Calculated properties

When Al–O bond cleavage in Al(OH)₂(H₂O)-OAl(OH)₂(H₂O) (a cluster model of Al₂O₃) by H₃PO₄ in aqueous solution (3 additional explicit water molecules, 1 M etchant, pathway in which the metal first binds the incoming group) is calculated with ωB97M-V/SMD//B3LYP-D4 (remark: this method missed its lab check; the metal has fewer neighbors than in many solids, so may react far more easily than its film; the metal may hold too few waters; ωB97M-V's barriers on metals are below measured ones; forms with a further bridge, which can be much lower, were left out), the gas-phase electronic term ΔE‡_gas of the Gibbs energy of activation at 25 °C is 89.8 kJ/mol, the continuum solvation contribution to the Gibbs energy of activation at 25 °C is -32.8 kJ/mol, the vibrational zero-point term in the activation Gibbs energy at T = 25 °C is -6.3 kJ/mol, the thermal enthalpy contribution to the Gibbs free energy of activation at 25 °C is -1.5 kJ/mol and the contribution of the entropy of activation to ΔG‡ at 25 °C (−TΔS‡) is 2.4 kJ/mol.
When the aqueous reaction of Cl₂ with Ge(GeH₃)(OH)₂-GeH₃ (a model cluster for germanium) that oxidizes the Ge–Ge bond (oxidation in a single elementary step, 1 molar etchant, 3 more waters included explicitly) is calculated with ωB97M-V/SMD//B3LYP-D4 (remark: this method missed its lab check; ωB97M-V's barriers for Ge and SiGe are far above those from measured etch rates), the gas-phase electronic term ΔE‡_gas of the Gibbs energy of activation at 25 °C is -1.3 kJ/mol, the continuum solvation contribution to the Gibbs energy of activation at 25 °C is 20.1 kJ/mol, the vibrational zero-point term in the activation Gibbs energy at T = 25 °C is 8.6 kJ/mol, the thermal enthalpy contribution to the Gibbs free energy of activation at 25 °C is -1.8 kJ/mol and the contribution of the entropy of activation to ΔG‡ at 25 °C (−TΔS‡) is 60.4 kJ/mol.
When the wet-etch step in which aqueous HF₂⁻ breaks the Si-N bond of the SiCN cluster model Si(CH₃)(NH₂)₂-NHSiH₃ (associative attack at 1 molar etchant, with 3 more water molecules included explicitly) is calculated with ωB97M-V/SMD//B3LYP-D4 (remark: this method missed its lab check; probably overstates the barrier, as another protonated group would leave first; ωB97M-V's Si-N barriers are far below those from measured etch rates), the gas-phase electronic term ΔE‡_gas of the Gibbs energy of activation at 25 °C is 84.0 kJ/mol, the continuum solvation contribution to the Gibbs energy of activation at 25 °C is -5.6 kJ/mol, the vibrational zero-point term in the activation Gibbs energy at T = 25 °C is -3.7 kJ/mol, the thermal enthalpy contribution to the Gibbs free energy of activation at 25 °C is -2.7 kJ/mol and the contribution of the entropy of activation to ΔG‡ at 25 °C (−TΔS‡) is 6.6 kJ/mol.
We ran ωB97M-V/SMD//B3LYP-D4 on the aqueous cleavage of the In-N bond of [In(OH)3-NH2]⁻ (a cluster model of InN in an alkali) by HF with H3O⁺ (via initial addition of the incoming ligand to the metal, 1 M etchant as a preformed complex, 3 added explicit waters) (remark: this method missed its lab check; the metal has fewer neighbors than in many solids, so may react far more easily than its film; the metal may hold too few waters; ωB97M-V's barriers on metals are below measured ones) and found that its gas-phase electronic term ΔE‡_gas of the Gibbs energy of activation at 25 °C is 25.6 kJ/mol, its continuum solvation contribution to the Gibbs energy of activation at 25 °C is 23.2 kJ/mol, its vibrational zero-point term in the activation Gibbs energy at T = 25 °C is -1.9 kJ/mol, its thermal enthalpy contribution to the Gibbs free energy of activation at 25 °C is -0.3 kJ/mol and its contribution of the entropy of activation to ΔG‡ at 25 °C (−TΔS‡) is 0.3 kJ/mol.
We ran ωB97M-V/SMD//B3LYP-D4 on the aqueous cleavage of the Si-Si bond of Si(SiH3)2(OH)-SiH3 (a cluster model of silicon) by H2F3⁻ (3 further explicit waters, etchant at 1 mol/L, associative path) (remark: this method missed its lab check) and found that its gas-phase electronic term ΔE‡_gas of the Gibbs energy of activation at 25 °C is -45.3 kJ/mol, its continuum solvation contribution to the Gibbs energy of activation at 25 °C is 64.5 kJ/mol, its vibrational zero-point term in the activation Gibbs energy at T = 25 °C is 3.1 kJ/mol, its thermal enthalpy contribution to the Gibbs free energy of activation at 25 °C is 0.4 kJ/mol and its contribution of the entropy of activation to ΔG‡ at 25 °C (−TΔS‡) is 54.4 kJ/mol.
We ran ωB97M-V/SMD//B3LYP-D4 on the rupture of the Si–F bond on acid (H₃O⁺) hydrolysis of Si(OH)₂F-F in water (associative attack at 1 molar etchant, with 3 more water molecules included explicitly) (remark: this method missed its lab check; probably too high, as the hydronium must stay beside the bond) and found that its gas-phase electronic term ΔE‡_gas of the Gibbs energy of activation at 25 °C is 99.1 kJ/mol, its continuum solvation contribution to the Gibbs energy of activation at 25 °C is -84.1 kJ/mol, its vibrational zero-point term in the activation Gibbs energy at T = 25 °C is 13.2 kJ/mol, its thermal enthalpy contribution to the Gibbs free energy of activation at 25 °C is -9.6 kJ/mol and its contribution of the entropy of activation to ΔG‡ at 25 °C (−TΔS‡) is 72.0 kJ/mol.
We ran ωB97M-V/SMD//B3LYP-D4 on the aqueous InF₂(H₂O)-OIn(OH)₂(H₂O) + F⁻ reaction (In–O cleavage, In₂O₃ cluster model) (3 additional explicit water molecules, 1 M etchant, pathway in which the metal first binds the incoming group) (remark: this method missed its lab check; the metal has fewer neighbors than in many solids, so may react far more easily than its film; the metal may hold too few waters; ωB97M-V's barriers on metals are below measured ones; forms with a further bridge, which can be much lower, were left out) and found that its gas-phase electronic term ΔE‡_gas of the Gibbs energy of activation at 25 °C is 25.8 kJ/mol, its continuum solvation contribution to the Gibbs energy of activation at 25 °C is 23.6 kJ/mol, its vibrational zero-point term in the activation Gibbs energy at T = 25 °C is 1.4 kJ/mol, its thermal enthalpy contribution to the Gibbs free energy of activation at 25 °C is -2.4 kJ/mol and its contribution of the entropy of activation to ΔG‡ at 25 °C (−TΔS‡) is 4.9 kJ/mol.
When the hydrolytic cleavage of the Si-O bond in aqueous Si(CH₃)(OH)₂-OSi(OH)₃ (a cluster representing a low-k OSG dielectric) (+3 explicit H2O, pure H2O, associative) is calculated with ωB97M-V/SMD//B3LYP-D4 (remark: this method missed its lab check), the gas-phase electronic term ΔE‡_gas of the Gibbs energy of activation at 25 °C is 24.3 kJ/mol, the continuum solvation contribution to the Gibbs energy of activation at 25 °C is 11.3 kJ/mol, the vibrational zero-point term in the activation Gibbs energy at T = 25 °C is 14.5 kJ/mol, the thermal enthalpy contribution to the Gibbs free energy of activation at 25 °C is -5.6 kJ/mol and the contribution of the entropy of activation to ΔG‡ at 25 °C (−TΔS‡) is 57.1 kJ/mol.
When the aqueous oxidation of the Ge-H bond of Ge(SiH3)(OH)2-H (a cluster model of SiGe) by HO2⁻ (3 further explicit waters, etchant at 1 mol/L, one-step oxidation) is calculated with ωB97M-V/SMD//B3LYP-D4 (remark: this method missed its lab check; probably too high, as this functional overestimates saddles with a long O-O bond; ωB97M-V's barriers for Ge and SiGe are far above those from measured etch rates), the gas-phase electronic term ΔE‡_gas of the Gibbs energy of activation at 25 °C is -24.8 kJ/mol, the continuum solvation contribution to the Gibbs energy of activation at 25 °C is 70.3 kJ/mol, the vibrational zero-point term in the activation Gibbs energy at T = 25 °C is 3.0 kJ/mol, the thermal enthalpy contribution to the Gibbs free energy of activation at 25 °C is 0.0 kJ/mol and the contribution of the entropy of activation to ΔG‡ at 25 °C (−TΔS‡) is 52.3 kJ/mol.
When HF₂⁻-mediated W–O bond breaking with NH₄⁺ participation in the WO₃ model compound WO₂(OH)-OWO₂OH in water (via initial addition of the incoming ligand to the metal, 1 M etchant as a preformed complex, 3 added explicit waters) is calculated with ωB97M-V/SMD//B3LYP-D4 (remark: this method missed its lab check; the metal has fewer neighbors than in many solids, so may react far more easily than its film; the metal may hold too few waters; ωB97M-V's barriers on metals are below measured ones; forms with a further bridge, which can be much lower, were left out), the gas-phase electronic term ΔE‡_gas of the Gibbs energy of activation at 25 °C is 31.2 kJ/mol, the continuum solvation contribution to the Gibbs energy of activation at 25 °C is 20.6 kJ/mol, the vibrational zero-point term in the activation Gibbs energy at T = 25 °C is -3.8 kJ/mol, the thermal enthalpy contribution to the Gibbs free energy of activation at 25 °C is -0.6 kJ/mol and the contribution of the entropy of activation to ΔG‡ at 25 °C (−TΔS‡) is 1.6 kJ/mol.
When the Si–N bond-breaking reaction between HF₂⁻ and a cluster mimicking silicon nitride (Si(OH)₃-N(SiH₃)₂) under aqueous conditions (associative attack at 1 molar etchant, with 3 more water molecules included explicitly) is calculated with ωB97M-V/SMD//B3LYP-D4 (remark: this method missed its lab check; ωB97M-V's Si-N barriers are far below those from measured etch rates), the gas-phase electronic term ΔE‡_gas of the Gibbs energy of activation at 25 °C is -86.6 kJ/mol, the continuum solvation contribution to the Gibbs energy of activation at 25 °C is 70.7 kJ/mol, the vibrational zero-point term in the activation Gibbs energy at T = 25 °C is 17.1 kJ/mol, the thermal enthalpy contribution to the Gibbs free energy of activation at 25 °C is -7.7 kJ/mol and the contribution of the entropy of activation to ΔG‡ at 25 °C (−TΔS‡) is 72.5 kJ/mol.
We ran ωB97M-V/SMD//B3LYP-D4 on Si–C bond scission in Si(CH₃)₃-CH₃, a molecular model of low-k organosilicate glass, via acidic hydrolysis with H₃O⁺ in water (dissociative mechanism, 3 additional explicit waters, etchant concentration 1 mol/L) (remark: this method missed its lab check; probably too high, as the hydronium must stay beside the bond) and found that its gas-phase electronic term ΔE‡_gas of the Gibbs energy of activation at 25 °C is 85.1 kJ/mol, its continuum solvation contribution to the Gibbs energy of activation at 25 °C is 21.4 kJ/mol, its vibrational zero-point term in the activation Gibbs energy at T = 25 °C is -1.6 kJ/mol, its thermal enthalpy contribution to the Gibbs free energy of activation at 25 °C is -0.1 kJ/mol and its contribution of the entropy of activation to ΔG‡ at 25 °C (−TΔS‡) is 51.0 kJ/mol.
We ran ωB97M-V/SMD//B3LYP-D4 on the Si(SiH₃)F₂-SiH₃ + CH3CO3H reaction (aqueous Si-Si oxidation, cluster model of Si) (3 additional explicit water molecules, 1 M etchant, stepwise oxidation) (remark: this method missed its lab check) and found that its gas-phase electronic term ΔE‡_gas of the Gibbs energy of activation at 25 °C is 67.2 kJ/mol, its continuum solvation contribution to the Gibbs energy of activation at 25 °C is -63.1 kJ/mol, its vibrational zero-point term in the activation Gibbs energy at T = 25 °C is 0.3 kJ/mol, its thermal enthalpy contribution to the Gibbs free energy of activation at 25 °C is -0.8 kJ/mol and its contribution of the entropy of activation to ΔG‡ at 25 °C (−TΔS‡) is 54.6 kJ/mol.
We ran ωB97M-V/SMD//B3LYP-D4 on the aqueous oxidation of the Ge-Si bond of GeH2-Si on an edge of a ten-atom cage cut from silicon and capped with H, as on a (100) face, with Si elsewhere (a cluster model of SiGe) by HO2⁻ (3 additional explicit water molecules, 1 M etchant, stepwise oxidation) (remark: this method missed its lab check; ωB97M-V's barriers for Ge and SiGe are far above those from measured etch rates) and found that its gas-phase electronic term ΔE‡_gas of the Gibbs energy of activation at 25 °C is -103.9 kJ/mol, its continuum solvation contribution to the Gibbs energy of activation at 25 °C is 110.3 kJ/mol, its vibrational zero-point term in the activation Gibbs energy at T = 25 °C is 0.4 kJ/mol, its thermal enthalpy contribution to the Gibbs free energy of activation at 25 °C is 3.7 kJ/mol and its contribution of the entropy of activation to ΔG‡ at 25 °C (−TΔS‡) is 45.8 kJ/mol.
When aqueous Si-N bond rupture in the Si(OSiH₃)₂(NH₂)-NHSiH₃ cluster model of Si oxynitride with F⁻ as the etching species (associative attack at 1 molar etchant, with 3 more water molecules included explicitly) is calculated with ωB97M-V/SMD//B3LYP-D4 (remark: this method missed its lab check; ωB97M-V's Si-N barriers are far below those from measured etch rates), the gas-phase electronic term ΔE‡_gas of the Gibbs energy of activation at 25 °C is -63.0 kJ/mol, the continuum solvation contribution to the Gibbs energy of activation at 25 °C is 56.7 kJ/mol, the vibrational zero-point term in the activation Gibbs energy at T = 25 °C is 18.3 kJ/mol, the thermal enthalpy contribution to the Gibbs free energy of activation at 25 °C is -8.8 kJ/mol and the contribution of the entropy of activation to ΔG‡ at 25 °C (−TΔS‡) is 79.0 kJ/mol.
We ran ωB97M-V/SMD//B3LYP-D4 on the OH⁻-induced splitting of the Si–Si linkage in SiH₂(SiH₃)-SiH₃ (a molecular model of silicon) in water with N(CH₃)₄⁺ present (3 additional explicit water molecules, 1 M preassociated etchant, associative pathway) (remark: this method missed its lab check) and found that its gas-phase electronic term ΔE‡_gas of the Gibbs energy of activation at 25 °C is -93.2 kJ/mol, its continuum solvation contribution to the Gibbs energy of activation at 25 °C is 72.4 kJ/mol, its vibrational zero-point term in the activation Gibbs energy at T = 25 °C is 12.1 kJ/mol, its thermal enthalpy contribution to the Gibbs free energy of activation at 25 °C is -1.8 kJ/mol and its contribution of the entropy of activation to ΔG‡ at 25 °C (−TΔS‡) is 56.3 kJ/mol.
When Si–O bond cleavage in Si(OH)₃-OSiH₃ (a cluster model of SiO₂) by HF in aqueous solution (associative attack at 1 molar etchant, with 2 more water molecules included explicitly) is calculated with ωB97M-V/SMD//B3LYP-D4 (remark: this method missed its lab check), the gas-phase electronic term ΔE‡_gas of the Gibbs energy of activation at 25 °C is -10.9 kJ/mol, the continuum solvation contribution to the Gibbs energy of activation at 25 °C is 7.2 kJ/mol, the vibrational zero-point term in the activation Gibbs energy at T = 25 °C is 10.9 kJ/mol, the thermal enthalpy contribution to the Gibbs free energy of activation at 25 °C is -4.9 kJ/mol and the contribution of the entropy of activation to ΔG‡ at 25 °C (−TΔS‡) is 59.6 kJ/mol.
We ran ωB97M-V/SMD//B3LYP-D4 on the aqueous cleavage of the Si-Si bond of SiH2(OH)-SiH2BH3⁻ (a cluster model of boron-doped silicon) by OH⁻ (associative attack at 1 molar etchant, with 3 more water molecules included explicitly) (remark: this method missed its lab check; continuum solvation is poor at so high a charge; B3LYP-D4 and ωB97M-V disagree, so the saddle may be misplaced) and found that its gas-phase electronic term ΔE‡_gas of the Gibbs energy of activation at 25 °C is 244.8 kJ/mol, its continuum solvation contribution to the Gibbs energy of activation at 25 °C is -224.7 kJ/mol, its vibrational zero-point term in the activation Gibbs energy at T = 25 °C is 15.5 kJ/mol, its thermal enthalpy contribution to the Gibbs free energy of activation at 25 °C is -3.0 kJ/mol and its contribution of the entropy of activation to ΔG‡ at 25 °C (−TΔS‡) is 58.9 kJ/mol.
We ran ωB97M-V/SMD//B3LYP-D4 on the aqueous oxidation of the Ge-Ge bond of Ge(GeH3)(SiH3)(OH)-GeH3 (a cluster model of SiGe) by H2O2 (3 further explicit waters, etchant at 1 mol/L, multistep oxidation) (remark: this method missed its lab check; ωB97M-V's barriers for Ge and SiGe are far above those from measured etch rates) and found that its gas-phase electronic term ΔE‡_gas of the Gibbs energy of activation at 25 °C is 38.3 kJ/mol, its continuum solvation contribution to the Gibbs energy of activation at 25 °C is 55.6 kJ/mol, its vibrational zero-point term in the activation Gibbs energy at T = 25 °C is -0.8 kJ/mol, its thermal enthalpy contribution to the Gibbs free energy of activation at 25 °C is -3.3 kJ/mol and its contribution of the entropy of activation to ΔG‡ at 25 °C (−TΔS‡) is 62.7 kJ/mol.
We ran ωB97M-V/SMD//B3LYP-D4 on Si-H bond cleavage in Si(GeH₃)(SiH₃)(OH)-H (SiGe cluster model) by aqueous HF (associative attack at 1 molar etchant, with 3 more water molecules included explicitly) (remark: this method missed its lab check) and found that its gas-phase electronic term ΔE‡_gas of the Gibbs energy of activation at 25 °C is 26.6 kJ/mol, its continuum solvation contribution to the Gibbs energy of activation at 25 °C is -6.6 kJ/mol, its vibrational zero-point term in the activation Gibbs energy at T = 25 °C is -2.9 kJ/mol, its thermal enthalpy contribution to the Gibbs free energy of activation at 25 °C is 0.1 kJ/mol and its contribution of the entropy of activation to ΔG‡ at 25 °C (−TΔS‡) is 50.8 kJ/mol.
We ran ωB97M-V/SMD//B3LYP-D4 on the aqueous cleavage of the Si-O bond of Si(OH)2F-OSiH3 (a cluster model of SiO2) by water (helped by H2PO4⁻) (3 further explicit waters, etchant at 1 mol/L, associative path) (remark: this method missed its lab check) and found that its gas-phase electronic term ΔE‡_gas of the Gibbs energy of activation at 25 °C is 101.6 kJ/mol, its continuum solvation contribution to the Gibbs energy of activation at 25 °C is -59.6 kJ/mol, its vibrational zero-point term in the activation Gibbs energy at T = 25 °C is 0.6 kJ/mol, its thermal enthalpy contribution to the Gibbs free energy of activation at 25 °C is -3.6 kJ/mol and its contribution of the entropy of activation to ΔG‡ at 25 °C (−TΔS‡) is 10.1 kJ/mol.
We ran ωB97M-V/SMD//B3LYP-D4 on the aqueous cleavage of the Si-O bond of Si-OH at a corner of the cage Si4O6, whose other corners bear H (a cluster model of SiO2) by H3PO4 (associative attack at 1 molar etchant, with 3 more water molecules included explicitly) (remark: this method missed its lab check) and found that its gas-phase electronic term ΔE‡_gas of the Gibbs energy of activation at 25 °C is -118.8 kJ/mol, its continuum solvation contribution to the Gibbs energy of activation at 25 °C is 99.8 kJ/mol, its vibrational zero-point term in the activation Gibbs energy at T = 25 °C is 11.0 kJ/mol, its thermal enthalpy contribution to the Gibbs free energy of activation at 25 °C is -2.6 kJ/mol and its contribution of the entropy of activation to ΔG‡ at 25 °C (−TΔS‡) is 63.2 kJ/mol.
When the aqueous cleavage of the Si-O bond of Si(OH)2F-OSi(OH)3 (a cluster model of SiO2) by water (3 further explicit waters, in pure water, associative path) is calculated with ωB97M-V/SMD//B3LYP-D4 (remark: this method missed its lab check), the gas-phase electronic term ΔE‡_gas of the Gibbs energy of activation at 25 °C is -24.4 kJ/mol, the continuum solvation contribution to the Gibbs energy of activation at 25 °C is -0.5 kJ/mol, the vibrational zero-point term in the activation Gibbs energy at T = 25 °C is 19.7 kJ/mol, the thermal enthalpy contribution to the Gibbs free energy of activation at 25 °C is -8.2 kJ/mol and the contribution of the entropy of activation to ΔG‡ at 25 °C (−TΔS‡) is 64.2 kJ/mol.
When the aqueous cleavage of the Ge-Si bond of Ge(OSiH3)2(SiH3)-SiH3 (a cluster model of SiGe under its native oxide) by water (direct pathway with no adduct intermediate, in pure water, 3 extra water molecules treated explicitly) is calculated with ωB97M-V/SMD//B3LYP-D4 (remark: this method missed its lab check; ωB97M-V's barriers for Ge and SiGe are far above those from measured etch rates), the gas-phase electronic term ΔE‡_gas of the Gibbs energy of activation at 25 °C is 139.1 kJ/mol, the continuum solvation contribution to the Gibbs energy of activation at 25 °C is -35.2 kJ/mol, the vibrational zero-point term in the activation Gibbs energy at T = 25 °C is 4.0 kJ/mol, the thermal enthalpy contribution to the Gibbs free energy of activation at 25 °C is -3.3 kJ/mol and the contribution of the entropy of activation to ΔG‡ at 25 °C (−TΔS‡) is 53.2 kJ/mol.
When the Zr(OH)₃-NH₂ + H₃PO₄ reaction in water (Zr–N cleavage, cluster model of an oxidized Zr nitride surface) (3 additional explicit water molecules, 1 M etchant, pathway in which the metal first binds the incoming group) is calculated with ωB97M-V/SMD//B3LYP-D4 (remark: this method missed its lab check; the metal has fewer neighbors than in many solids, so may react far more easily than its film; the metal may hold too few waters; ωB97M-V's barriers on metals are below measured ones), the gas-phase electronic term ΔE‡_gas of the Gibbs energy of activation at 25 °C is 40.8 kJ/mol, the continuum solvation contribution to the Gibbs energy of activation at 25 °C is 6.3 kJ/mol, the vibrational zero-point term in the activation Gibbs energy at T = 25 °C is -2.9 kJ/mol, the thermal enthalpy contribution to the Gibbs free energy of activation at 25 °C is -2.1 kJ/mol and the contribution of the entropy of activation to ΔG‡ at 25 °C (−TΔS‡) is 5.0 kJ/mol.
When the cleavage of the Si–N bond in the silicon nitride model cluster Si(NH₂)₂F-NHSiH₃ by aqueous HF₂⁻ in the presence of NH₄⁺ (3 additional explicit water molecules, 1 M preassociated etchant, associative pathway) is calculated with ωB97M-V/SMD//B3LYP-D4 (remark: this method missed its lab check; probably overstates the barrier, as another protonated group would leave first; another path, with a much lower barrier, may be taken instead; ωB97M-V's Si-N barriers are far below those from measured etch rates), the gas-phase electronic term ΔE‡_gas of the Gibbs energy of activation at 25 °C is 68.3 kJ/mol, the continuum solvation contribution to the Gibbs energy of activation at 25 °C is 1.2 kJ/mol, the vibrational zero-point term in the activation Gibbs energy at T = 25 °C is -8.2 kJ/mol, the thermal enthalpy contribution to the Gibbs free energy of activation at 25 °C is 0.3 kJ/mol and the contribution of the entropy of activation to ΔG‡ at 25 °C (−TΔS‡) is -3.6 kJ/mol.
We ran ωB97M-V/SMD//B3LYP-D4 on the aqueous cleavage of the Si-Cl bond of Si(OSiH3)2(OH)-Cl (a cluster model of SiO2 with leftover Cl) by F⁻ (associative attack at 1 molar etchant, with 3 more water molecules included explicitly) (remark: this method missed its lab check) and found that its gas-phase electronic term ΔE‡_gas of the Gibbs energy of activation at 25 °C is -142.2 kJ/mol, its continuum solvation contribution to the Gibbs energy of activation at 25 °C is 85.6 kJ/mol, its vibrational zero-point term in the activation Gibbs energy at T = 25 °C is 15.7 kJ/mol, its thermal enthalpy contribution to the Gibbs free energy of activation at 25 °C is -5.6 kJ/mol and its contribution of the entropy of activation to ΔG‡ at 25 °C (−TΔS‡) is 69.6 kJ/mol.
When the wet-etch step in which aqueous OH⁻ breaks the Si-O bond of the SiO₂ cluster model Si(OH)₃-OSi(OH)₃ (associative attack at 1 molar etchant, with 4 more water molecules included explicitly) is calculated with ωB97M-V/SMD//B3LYP-D4 (remark: this method missed its lab check), the gas-phase electronic term ΔE‡_gas of the Gibbs energy of activation at 25 °C is 60.9 kJ/mol, the continuum solvation contribution to the Gibbs energy of activation at 25 °C is -4.4 kJ/mol, the vibrational zero-point term in the activation Gibbs energy at T = 25 °C is -1.6 kJ/mol, the thermal enthalpy contribution to the Gibbs free energy of activation at 25 °C is -6.8 kJ/mol and the contribution of the entropy of activation to ΔG‡ at 25 °C (−TΔS‡) is 17.2 kJ/mol.
When the wet-etch step in which aqueous HF₂⁻ breaks the Ga-O bond of the Ga₂O₃ cluster model Ga(OH)₂(H₂O)-OGa(OH)₂(H₂O) (3 additional explicit water molecules, 1 M etchant, pathway in which the metal first binds the incoming group) is calculated with ωB97M-V/SMD//B3LYP-D4 (remark: this method missed its lab check; rough, as its top isn't a saddle; the metal has fewer neighbors than in many solids, so may react far more easily than its film; the metal may hold too few waters; ωB97M-V's barriers on metals are below measured ones; forms with a further bridge, which can be much lower, were left out), the gas-phase electronic term ΔE‡_gas of the Gibbs energy of activation at 25 °C is 19.7 kJ/mol, the continuum solvation contribution to the Gibbs energy of activation at 25 °C is 4.9 kJ/mol, the vibrational zero-point term in the activation Gibbs energy at T = 25 °C is -2.1 kJ/mol, the thermal enthalpy contribution to the Gibbs free energy of activation at 25 °C is -0.4 kJ/mol and the contribution of the entropy of activation to ΔG‡ at 25 °C (−TΔS‡) is -0.6 kJ/mol.
We ran ωB97M-V/SMD//B3LYP-D4 on the aqueous cleavage of the Si-Si bond of Si(SiH3)2(OH)-SiH3 (a cluster model of silicon) by H3PO4 (3 further explicit waters, etchant at 1 mol/L, direct path with no adduct) (remark: this method missed its lab check) and found that its gas-phase electronic term ΔE‡_gas of the Gibbs energy of activation at 25 °C is 18.3 kJ/mol, its continuum solvation contribution to the Gibbs energy of activation at 25 °C is 34.6 kJ/mol, its vibrational zero-point term in the activation Gibbs energy at T = 25 °C is 6.9 kJ/mol, its thermal enthalpy contribution to the Gibbs free energy of activation at 25 °C is -5.0 kJ/mol and its contribution of the entropy of activation to ΔG‡ at 25 °C (−TΔS‡) is 66.4 kJ/mol.
We ran ωB97M-V/SMD//B3LYP-D4 on the aqueous oxidation of the Si-H bond of Si(OSiH3)2(SiH3)-H (a cluster model of silicon's native oxide) by HO2⁻ (3 further explicit waters, etchant at 1 mol/L, multistep oxidation) (remark: this method missed its lab check) and found that its gas-phase electronic term ΔE‡_gas of the Gibbs energy of activation at 25 °C is 72.5 kJ/mol, its continuum solvation contribution to the Gibbs energy of activation at 25 °C is -7.0 kJ/mol, its vibrational zero-point term in the activation Gibbs energy at T = 25 °C is -9.1 kJ/mol, its thermal enthalpy contribution to the Gibbs free energy of activation at 25 °C is 0.3 kJ/mol and its contribution of the entropy of activation to ΔG‡ at 25 °C (−TΔS‡) is 0.4 kJ/mol.
When the aqueous cleavage of the Zn-O bond of Zn(OH)(H2O)2-OSn(OH)3 (a cluster model of an oxide of In, Ga, Zn or Sn, such as IGZO or ITO) by H2O2 (keeping its O-O bond) (3 additional explicit water molecules, 1 M etchant, pathway in which the metal first binds the incoming group) is calculated with ωB97M-V/SMD//B3LYP-D4 (remark: this method missed its lab check; the metal has fewer neighbors than in many solids, so may react far more easily than its film; the metal may hold too few waters; ωB97M-V's barriers on metals are below measured ones; forms with a further bridge, which can be much lower, were left out), the gas-phase electronic term ΔE‡_gas of the Gibbs energy of activation at 25 °C is 29.5 kJ/mol, the continuum solvation contribution to the Gibbs energy of activation at 25 °C is -7.8 kJ/mol, the vibrational zero-point term in the activation Gibbs energy at T = 25 °C is -2.7 kJ/mol, the thermal enthalpy contribution to the Gibbs free energy of activation at 25 °C is -1.8 kJ/mol and the contribution of the entropy of activation to ΔG‡ at 25 °C (−TΔS‡) is 4.5 kJ/mol.